formula	space group	functional	remark	harmonic mean of the directional hole effective masses [m_e]	largest local spin magnetic moment μ$_{spin}$ [μB]	experimental value
rhombohedral Ge1 Mn1 O3	R3c, #161	DFT (r2SCAN)	not the ground state	2.699	4.531	Ge1 Mn1 O3 (orthorhombic, Pbca): ordered moment 4.37 μB (for Mn, 1.1 K, Mn I site)